crystal	case	functional	remark	binding energy (positive if bound) relative to 2 free H atoms (charge -1 before and after) [eV]
V_Si with 2 H atoms added, near the interface of Si₂N₂O on Si(001)	3.5 angstroms inside the silicon from interface 1	HISS	one site in one model; a nearby site is lower; a lower state of another sort isn't counted; a broken-symmetry spin state; not checked against measurements	6.72